Computed values

a shorted capacitor of polar (Pca21) Hf0.5Zr0.5O2 (001) between W(110) electrodes, 8 cation planes thick, ordered alloy, bcc W strained to fit the film, abrupt single-domain model, polarization counted from cubic fluorite, with 1/2 O removed and 1/2 N added for each outermost cation at its top interface, polarized toward the top interface; TASK on r2SCAN+rVV10 geometries (remark: not checked against measurements); change in electron barrier height at the top interface relative to the stoichiometric interface -0.82 eV
free monolayer of h-BN, one impact of a neutral 35 eV Ar atom, incident along the normal, aimed at a point 0.1 Å from the middle of the widest gap between the top atoms, on a line that passes 1.35 Å from N at the top and 1.38 Å from B at the top, slab at 0 K, at the moment of the greatest force on the projectile; RPBE on r2SCAN geometries (remark: not checked against measurements; one trajectory, not a mean); E_pot relative to the resting slab plus the isolated projectile 16.50 eV
HCOO on the methylcyclopentadienyl-modified Rh(111) slab (initial MeCp surface density 1.9 per nm²), slab area 1.57 × 10⁻¹⁴ cm² per cell; r2SCAN+rVV10//rev-vdW-DF2 (remark: the same calculation in rev-vdW-DF2 missed its lab check on clean surfaces; the slab's lower magnetic state isn't used; the clean surface's cell may differ in width); change in adsorption energy relative to the clean surface (positive = weaker binding) -0.10 eV
CuAl2 (space group I4/mcm, #140), free-standing (101) slab, 1.12 nm thick,, 18 atomic layers, Al termination top and bottom, bulk-truncated d_12(Al–Cu) = 0.34 Å, ordered N adatoms (4.3 nm⁻²) on the top face only; PBEsol on rescaled r2SCAN geometries (remark: partly reconstructed from the ideal cut); DOS at E_F per conductor atom 0.374 states/(eV atom)
LiF(100), ligand transfer F* + SnCl4 → Cl* + SnFCl3, which hands Cl to a top Li atom (originally bonded to 5 F), 1.18 nm² cell; rev-vdW-DF2//r2SCAN+rVV10 (remark: r2SCAN+rVV10 missed its lab check on barriers; no saddle was found); activation barrier relative to the adsorbed state 1.05 eV; effective barrier including desorption, defined as the largest rise from any state to a later state 1.05 eV
Si-O bond cleavage in Si(OSiH3)(OH)2-OH by OH⁻(aq), with Si(OSiH3)(OH)2-OH as a model cluster for SiO2, explicit solvation by 3 further H2O, 1 mol dm⁻³ etchant, by an associative mechanism; DLPNO-CCSD(T)/CBS//B3LYP-D4 plus ωB97M-V/SMD solvation (remark: this method missed its lab check); ΔG_RC relative to isolated reactants (T = 25 °C) -14.4 kJ mol⁻¹; ΔG of TS1 for Si-O bond formation at 25 °C with respect to the separate reactants 39.3 kJ mol⁻¹; Gibbs free energy of the intermediate (adduct) relative to the separated reactants at 25 °C 6.2 kJ mol⁻¹; ΔG(separated reactants → TS2) for Si–O bond cleavage with transfer of hydrogen at 25 °C 42.3 kJ mol⁻¹; Gibbs free energy of the product complex relative to the separated reactants at 25 °C -14.9 kJ mol⁻¹
amorphous In-Ga-Zn-O (In:Ga:Zn = 10:1:1), H on metal at an O vacancy holding one H (charge +1); HSE06 on r2SCAN geometries (remark: such values missed their lab check, which had only other elements; a learned potential made the glass; some sites aren't minima in HSE06); absolute ²H quadrupole coupling constant C_Q, averaged over 21 sites 0.054 MHz; minimum magnitude of the ²H quadrupolar coupling constant C_Q over 21 sites 0.025 MHz; largest ²H NMR quadrupolar coupling magnitude C_Q in a set of 21 sites 0.068 MHz; 1σ scatter of absolute ²H C_Q values over 21 sites 0.013 MHz; average absolute quadrupolar coupling constant C_Q of H-2, 13 sites bonded to 2 In 0.052 MHz; ²H NQCC magnitude abs(C_Q), averaged over the 4 sites where it is bonded to 1 In and 1 Ga 0.063 MHz
Al diffusion along the coincidence interface of Cu(111) with Ru(0001), matched at 13:12 surface cells, rotated by 16.1°, Ru strained by -2.7% and -2.7%; RPBE (remark: the same calculation in r2SCAN missed its lab check; an idealized interface); energy penalty for substitutional occupancy by Al relative to its most stable state there 0.00 eV; energy of the Al_Cu–v_Cu pair above the most favourable Al configuration there 0.72 eV; energy penalty for Al as an interstitial or interstitialcy relative to its most stable state there 1.68 eV
Pt (space group Fm-3m, #225), free-standing (111) slab, 0.68 nm thick,, 3 atomic layers thick, top surface covered by an ordered fluorine overlayer at 7.5 atoms nm⁻²; PBEsol + non-self-consistent spin-orbit coupling; DOS at E_F per conductor atom 1.53 states/(eV atom)
Ge (Fd-3m) with Mg on 3.12% of the Ge sites (1.4×10²¹ cm⁻³), periodic array of neutral dopants, at the undoped r2SCAN lattice, no spin-orbit coupling, conduction band edge taken at L; LAK on r2SCAN geometries (remark: not checked against measurements); no. of itinerant holes per dopant atom 2
peroxyacetic acid/HF oxidation of the Ge-Ge bond in Ge(GeH3)2(OH)-GeH3, a cluster model of germanium, in water, stepwise oxidation mechanism, with 3 additional explicit waters, etchant as a preformed complex at 1 M; PBE0-D3(BJ)/SMD//B3LYP-D4 (remark: this method missed its lab check; no saddle was found, so a constrained structure stands in for it); Gibbs free energy difference ΔG at 25 °C of transition state 1 (Ge-O formation accompanied by H transfer) with respect to the sum of the isolated reactants 52.8 kJ mol⁻¹
P63mc InN containing 2.0×10²¹ cm⁻³ of S_N substitutional defects (6.25% of N sites), neutral dopants in a periodic supercell, undoped r2SCAN lattice parameters, without SOC; DFT-r2SCAN (remark: not checked against measurements); rigid-band Fermi level above the CBM of the pristine host at the same electron density 2.065 eV; DOS(E_F) of the pristine host under equivalent rigid-band electron doping 3e+21 per eV per cm³
amorphous In-Ga-Zn-O (In:Ga:Zn = 1:1:2), O atom (bonded to 1 In, 1 Ga and 1 Zn; 3.90 Å from the defect) at an O vacancy (charge +2; the missing O was bonded to 1 In and 2 Zn; nearest metals Zn at 2.0 Å, Zn at 2.4 Å, In at 2.7 Å, Ga at 3.1 Å and Ga at 3.5 Å); LAK on r2SCAN geometries (remark: such values missed their lab check; a learned potential made the glass); ¹⁷O C_Q 5.46 MHz
MoCl4 on the (321) surface of molybdenum precovered with 7.2 chlorine atoms per nm², slab area 1.11 × 10⁻¹⁴ cm² per cell; rev-vdW-DF2 (remark: the layer rearranges into a higher form than its reference, and a lower one may exist; an adsorbed state may be short-lived; it may split as it lands); Bader charge on the adsorbate (net) -1.53 e; ΔΦ_ads -0.18 eV; harmonic ν_max of the adsorbate 308 cm⁻¹
IrAl (space group Pm-3m), Ni migration by the vacancy mechanism, on Al's site, paired with a vacancy of Al; PBEsol on r2SCAN geometries (remark: the same calculation in r2SCAN missed its lab check; may not be converged with the cell's size); Q at fixed vacancy concentration 3.12 eV
combined attack of H3PO4(aq) and H3O⁺(aq) that cleaves the Si–N bond in silicon nitride modeled as the cluster Si(NHSiH3)F2-NHSiH3, extra explicit H2O: 3, etchant: 1 mol/L, preassociated, mechanism: associative; LC-ωPBE-D3(BJ)/SMD//B3LYP-D4 (remark: this method missed its lab check; ωB97M-V's Si-N barriers are far below those from measured etch rates); overall free-energy barrier ΔG‡ (25 °C, largest climb from the reactants or any earlier minimum) 50.6 kJ mol⁻¹; common logarithm of the transition-state theory (TST) rate per bond per second with 1 molar pre-associated etchant at 25 °C 3.9
monoclinic HfO2 (space group P21/c, #14), lanthanum atom occupying a hafnium lattice site complexed with a tungsten atom occupying a hafnium lattice site (LaHf–WHf), charge -2, spin 3/2, about C1 symmetry, nucleus: Hf with 7 O at 2.04 to 2.23 Å, 3.35 Å from the atom with the most spin; PBEsol on HSE06 geometries; local spin population from Voronoi analysis 0.016 electrons
InGaZnO4, O recoil, layered, Ga/Zn-ordered structure, axes b < a < c, bonded to 3 In and 1 Zn, 182-atom cell at 0 K, kicked along [-0.12 -1 0.98], 48° from pointing at a bonded neighbour, on a line that passes 0.6 Å from the Ga atom 4.5 Å ahead, one trajectory after a recoil of 15.7 eV; HSE06 on r2SCAN geometries (remark: not checked against measurements; may be off, as a trajectory didn't conserve energy well); highest potential energy of any trajectory frame, referenced to the ideal crystal 12.42 eV
amorphous Mo60Si15C25, melt-quenched; DFT-PBEsol (remark: some light atoms bonded to each other; a learned potential made the glass); closest Si···Si contact 2.30 angstrom; shortest d(Si–C) 1.83 angstrom; shortest d(Si–Mo) 2.36 angstrom; closest C···C contact 1.43 angstrom; shortest d(C–Mo) 1.95 angstrom; closest Mo···Mo contact 2.53 angstrom
argutite (GeO2), oxygen divacancy (VO–VO), charge +1, spin 1/2, about C2h symmetry, nucleus: O with 3 Ge at 1.85 to 1.95 Å, 3.42 Å from the atom with the most spin, mean of 4 alike; DD-PBE0 on HSE06 geometries; isotropic part of the ¹⁷O hyperfine tensor -2.02 MHz; A_dip(¹⁷O) (A∥ = A_iso + 2A_dip) -0.39 MHz; ¹⁷O quadrupolar coupling constant C_Q 7.44 MHz; local spin population from Voronoi analysis 0.002 electrons
S diffusion along the Σ5 (310)[001] symmetric tilt grain boundary in fcc Au; DFT-r2SCAN (remark: this method missed its lab check); E_m of the substitutional S–Au vacancy pair along [001] 0.49 eV; activation energy for migration of the S interstitial or interstitialcy along [001] 0.24 eV; activation energy for migration of the S interstitial or interstitialcy along [1-30] 0.56 eV
Σ3 (111) symmetric tilt grain boundary about the [1-10] axis in CsCl-type RuAl, with Sn substituting for Al, solute coverage of 3.24 nm⁻²; DFT-r2SCAN; smallest distance between an tin atom and any ruthenium atom 2.74 angstrom; smallest distance between an tin atom and any aluminum atom 3.19 angstrom; Bader charge on the tin solute 0.58 e; normal expansion relative to the clean grain boundary 0.15 angstrom
4H-SiC, carbon antisite on the silicon site complexed with a fluorine atom occupying a carbon lattice site (CSi–FC), 4H polytype, charge -1, on the C site with 4 Si at 1.88 to 1.90 Å and the Si site with 4 C at 1.89 to 1.90 Å, atom: F with 1 Si at 1.62 Å, part of the defect; PBEsol ΔSCF on r2SCAN geometries (remark: such values missed their lab check, which had only other elements); F 1s core-level shift with respect to F_C in the +1 charge state -2.05 eV
ScAl (space group Pm-3m), free-standing 1.26 nm diameter [111] nanowire, 38 atoms per repeat, as Al19Sc19; DFT-r2SCAN (remark: partly reconstructed from the ideal cut; magnetic here, unlike the bulk, perhaps spuriously; functionals differ widely on its moments); max. site magnetic moment 0.18 μB; minimum local magnetic moment (negative if antiparallel to the largest) -0.14 μB; signed sum of atomic magnetic moments in the 38-atom cell 2.13 μB